DFT results

Task: estimate the rVV10 result for triclinic C16H30Si2 (P-1) (at 0.5 gigapascals) (remark: without LO-TO splitting).
Answer: top optical phonon 3051 cm-1